compound; space group; system; method; EA [eV]
Ba2MgSeO6(110); Fm-3m, #225; thickness t = 5.6 Å; r²SCAN; 3.61
Ga2AlN2P; Imm2; (100) surface, 6.8 Å film; r²SCAN; 3.51